First-principles data

Ga2SeTe (P6_3mc, No. 186), two-dimensional (2D) nanosheet, 3-layer slab by rev-vdW-DF2 (remark: doubtful) -> ionization energy 5.66 eV
BNi2Rh4Ti2 (I4/mmm, No. 139), (101) surface, 8.8-Å-thick slab by GGA-PBEsol -> surface energy 2.49 J/m2